Calculated properties

Co2HfGa (P4/mmm, No. 123), -1.5% biaxial strain in the (001) plane / r2SCAN-L / density of states within about 0.2 eV of the Fermi energy: 0.533 states/eV per atom / Fermi-surface average of v_F: 3.521 10⁵ m/s / strain energy: 4.400 meV/atom / direction-averaged in-plane stress σ_ip (positive for tension): -3.470 GPa
Ga2BAs3 (I-4m2), -1.5% biaxial strain in the (001) plane / PBEsol / computed VBM–CBM gap: 0.5 eV
ordered W0.5Mo0.5 (Fd-3m, No. 227) / TPSS (remark: doubtful: it includes the strain energy of another functional's geometry) / energy per atom referenced to the Cmmm structure: -3.65 meV/atom
VNb (P4/nmm, No. 129) / LDA / lowest Γ-point phonon frequency excluding acoustic modes (imaginary reported as negative): 113.3 1/cm
SnHf2S2Se4 (C2, No. 5) / PET-OMat-S+D3(BJ) (machine-learned potential) / G_Hill: 20.57 GPa / Hill Young's modulus E_H: 51.72 GPa / VRH Poisson's ratio: 0.257
RbZn4P2Bi (R-3m) / optB86b-vdW (remark: doubtful: it includes the strain energy of another functional's geometry) / formation energy: -0.2 eV per atom
Cs2Au2Se3S (Amm2, No. 38) / HSE06 / computed smallest direct gap: 2.176 eV / m_h* (harmonic average over directions): 1.103 m_e
PbMg3Se2Te2 (Amm2, No. 38) / PBEsol (remark: without LO-TO splitting) / highest Γ-point phonon frequency: 279 1/cm
Y2Sc6N (Fm-3m, No. 225) / PBEsol (remark: without LO-TO splitting) / highest Γ-point phonon frequency: 400 1/cm
Zn4NiAu (P4/mmm, No. 123), on the lattice of Pt4NiAu / PBEsol+DMFT / max. long-lived d moment (PM state): 0.062 μ_B / instantaneous d-shell moment (maximum over sites): 0.894 μ_B / quasiparticle mass enhancement: 1.138
GeSi5 (I-4m2, No. 119), -1% uniaxial strain along [110] / PBEsol / lowest Γ-point phonon frequency excluding acoustic modes (imaginary reported as negative): 105.6 1/cm / orientation-averaged phonon thermal conductivity at 300 K: 54.55 W/m-K / κ_lat ⊥ c at 300 K: 59.97 W/m-K / isotopically pure lattice thermal conductivity κ_pure at 300 K, averaged over x, y and z: 59.53 W/m-K
BaHfSiO5 (C2/c, No. 15) / DD-RSH-CAM / computed smallest direct gap: 8.078 eV
CaGa2B2O7 (R32), at 2 GPa / HISS / computed smallest direct gap: 6.940 eV
PbB2SnO6 (R-3), +2% uniaxial strain along [0001] / HSE06+BSE / E_b (lowest direct exciton): 0.674 eV / energy of the first bright exciton: 4.876 eV / refractive index at λ = 589 nm from the Bethe–Salpeter equation: 2.071
ScZn3AlO6 (R3m, No. 160) / r2SCAN / ρ: 4.922 g/cm3 / average nearest-neighbour interatomic distance: 1.943 Å / length of lattice vector a: 3.216 Å / cell length c: 41.13 Å / average of the 5 shortest interatomic distances from the Al site: 1.869 Å
alpha-SnS (Pnma, No. 62), +2% biaxial strain in the (100) plane / LDA / computed smallest direct gap: 0.803 eV [measured: unstrained SnS (orthorhombic, Pnma): smallest direct gap = 1.3 eV (approximate)]
AlInGaBAs4 (Pm, No. 6), at 6 GPa / r2SCAN+D3(BJ)-ATM / computed VBM–CBM gap: 0.6 eV
B3NP2 (Imm2, No. 44), +3.6% uniaxial strain along [001] / HSE06 / computed VBM–CBM gap: 1.6 eV
RhAsSe (P213) / HSE06 / computed smallest direct gap: 1.964 eV
Na3H2At (I4/mmm, No. 139), +1% biaxial strain in the (001) plane / r2SCAN (remark: without LO-TO splitting) / highest Γ-point phonon frequency: 779 1/cm
BaTe (Pm-3m, No. 221), -1.5% biaxial strain in the (001) plane / DD-RSH-CAM / computed smallest direct gap: 1.648 eV
cubic SrTiO3 (Pm-3m), +3.38% shear strain between [110] and [001] / r2SCAN+D3(BJ)-ATM / computed VBM–CBM gap: 2.2 eV [measured: unstrained SrTiO3 (Pm-3m): band gap = 3.2 eV (298 K)]
VPtO4 (I41md, No. 109) / MACE-MPA-0 (machine-learned potential) (remark: not the ground state) / volume per atom: 11 Å3/atom
ZrTi2O6 (Cm, No. 8) / PBEsol / computed smallest direct gap: 2.960 eV